Calculated properties

Within r2SCAN+rVV10, MeSO3H adsorbed on bare Co(0001) (molecularly adsorbed at 1.19 per nm²) (remark: at best metastable, as a reacted form is lower in r2SCAN+rVV10) is found to have a shortest interfacial O-Co bond, adsorbate O to substrate Co of 2.10 Å, a largest change in d(S–O) from the free to the adsorbed molecule of -0.037 Å and a largest change in d(O–H) from the free to the adsorbed molecule of 0.034 Å.